Computed values

According to r2SCAN + SOC, CsRbOsO4 in I-4 has a SOC-corrected r2SCAN band gap of 1.75 eV.